{"formula": "step from PtCl* + H* to Pt* + HCl* on the PtSi(011) slab terminated by silicon (axes chosen so that c > a > b)", "xc": "RPBE//rev-vdW-DF2", "remark": "this method puts whole depositions too far uphill", "Δ_rE for separately adsorbed species [eV]": 1.90}
{"formula": "CH3CH(CH3)O* -> CH3C(CH3)O* + H* on γ-TiAl(110) with Al termination", "xc": "optB88-vdW//rev-vdW-DF2", "remark": "not checked against measurements", "Δ_rE for separately adsorbed species [eV]": 0.09}
{"formula": "Si(111) with a full layer of H, one on each top Si atom", "case": "etch step (*Si)SiCl3 → *SiCl + SiCl2(g) (SiCl2 leaving), 1.15 nm² surface cell", "xc": "RPBE//r2SCAN+rVV10", "remark": "r2SCAN+rVV10 missed its lab check on desorption", "energy change of reaction through to fully separated products [eV]": 1.05, "desorption energy of the gaseous reaction product [eV]": -0.14}
{"formula": "the reaction Al(CH3)F* → AlF* + CH3* on Al/Co-terminated CoAl(110)", "xc": "r2SCAN+rVV10//rev-vdW-DF2", "remark": "this method puts whole depositions too far uphill; the slab's lower magnetic state isn't used", "Δ_rE for separately adsorbed species [eV]": -0.50}
{"formula": "a-SiO2 with an OH site density of 4.1 sites/nm²", "case": "reaction O-H* + Ru(acac)2(CO)2 → O-Ru(acac)(CO)2* + Hacac (Ru(acac)2(CO)2 = bis(acetylacetonato)dicarbonylruthenium) at a full inhibitor layer of (dimethylamino)trimethylsilane (bound by SiMe3(NMe2) + H* → SiC3H9* + C2H7N; 2.8 per nm²), less one molecule per cell,, 1.45 nm² supercell", "xc": "optB88-vdW//r2SCAN+rVV10", "remark": "not checked against measurements; one patch of a glass that a learned potential made; the slab has a lower form", "final-state energy with products adsorbed, relative to reactants at infinite separation [eV]": -0.31, "ΔE_r for non-interacting reactants going to non-interacting products [eV]": 0.70}
{"formula": "RuH(PF2)(PF3)2* → Ru(PF2)(PF3)2* + H* on Ru(0001)", "xc": "RPBE//rev-vdW-DF2", "remark": "this method puts whole depositions too far uphill", "Δ_rE for separately adsorbed species [eV]": 0.06}
{"formula": "BH3* + I* -> BH2* + HI* on Mo (321)", "xc": "optB88-vdW//rev-vdW-DF2", "remark": "not checked against measurements", "Δ_rE for separately adsorbed species [eV]": 1.82}
{"formula": "the reaction Ir(CH2CHCCH2)* → Ir* + CH2CHCCH2* on Ir(111)", "xc": "r2SCAN+rVV10//rev-vdW-DF2", "remark": "this method puts whole depositions too far uphill", "Δ_rE for separately adsorbed species [eV]": -0.09}
{"formula": "clean W(110)", "case": "reaction Si2Cl6 → SiCl3* + SiCl3*, 1.13 nm² supercell", "xc": "rev-vdW-DF2//r2SCAN+rVV10", "remark": "not checked against measurements", "final-state energy with products adsorbed, relative to reactants at infinite separation [eV]": -3.97}
{"formula": "bare (001) face of TiSi2 in the C54 structure (Strukturbericht notation)", "case": "reaction Hf(NMe2)4 → C8H23HfN4* + H* (by C-H scission; Hf(NMe2)4 = tetrakis(dimethylamido)hafnium) at a full inhibitor layer of acetylacetone (enol) (bound by Hacac → C5H7O2* + H*; 2.6 per nm²), 1.57 nm² supercell", "xc": "r2SCAN+rVV10", "remark": "not checked against measurements; other bonds change too; the slab has a lower form", "final-state energy with products adsorbed, relative to reactants at infinite separation [eV]": -0.41}
{"formula": "amorphous Al2O3", "case": "reaction Al-O + HBr → Al-Br + H-O of one molecule with one Al-O bond, at one 1.88 Å bond picked for a low transition state, with the attacked Al bonded to 5 O, and the leaving O to 3 Al at angles of 94° and 131° to the bond", "xc": "r2SCAN+rVV10", "remark": "this method missed its lab check on reaction energies; a learned potential made the glass; other bonds change too; the search is unsure in glasses with a metal; the molecule falls apart with no barrier; the attacked bond doesn't fully break", "energy of the product minus that of the free molecule plus the empty glass [eV]": -0.08}
{"formula": "CH2NH* → CHNH* + H* on the Si-terminated TaSi2(10-12) surface", "xc": "optB88-vdW//rev-vdW-DF2", "remark": "not checked against measurements; the surface itself rearranges", "Δ_rE for separately adsorbed species [eV]": 0.22}
{"formula": "amorphous Si3N4 with 4.3 NH2 and 4.3 NH per nm²", "case": "reaction N-[C2H6ClSi]* + Hf(NMe2)4 → N-Hf(NMe2)3* + [C2H6ClSi]NMe2 (Hf(NMe2)4 = tetrakis(dimethylamido)hafnium) at a full inhibitor layer of dichlorodimethylsilane (bound by SiMe2Cl2 + H* → SiC2H6Cl* + HCl; 2.6 per nm²), less one molecule per cell,, 1.16 nm² cell", "xc": "rev-vdW-DF2//r2SCAN+rVV10", "remark": "not checked against measurements; its edge-sharing tetrahedra may be unusually reactive; one patch of a glass that a learned potential made; the slab has a lower form", "final-state energy with products adsorbed, relative to reactants at infinite separation [eV]": 1.85, "ΔE_r for non-interacting reactants going to non-interacting products [eV]": 0.00}
{"formula": "elementary step cyclo[CH2CHCHCHCH2CHCHCH]* → cyclo[CCHCH2CHCHCHCH2CH]* + H* on the Rh(111) surface", "xc": "rev-vdW-DF2", "remark": "not checked against measurements", "Δ_rE for separately adsorbed species [eV]": 0.06}
{"formula": "Hf(NH3)Cl4(a) → Hf(NH2)Cl4(a) + H(a) on HfN(100)-Hf/N", "xc": "optB88-vdW//rev-vdW-DF2", "remark": "this method puts whole depositions too far uphill; the program warned about an electronic state", "Δ_rE for separately adsorbed species [eV]": -0.68}
{"formula": "SiO2 (amorphous, Si:OH = 6:1, model formula Si36O75H6)", "case": "reaction Si-OH + H2 → Si-H + H2O of one molecule with one Si-OH bond, scissile bond 1.62 Å, one site picked for a low-lying TS, Si reaction center bound to 4 O, departing O bound to 1 H and 1 Si at 114° from the scissile bond", "xc": "r2SCAN on r2SCAN+rVV10 geometries", "remark": "the same calculation in r2SCAN+rVV10 missed its lab check on reaction energies; the glass is a bond-switching model", "ΔE_r (free gas + empty glass → reacted glass + free gaseous byproduct, < 0 if favorable) [eV]": 1.14}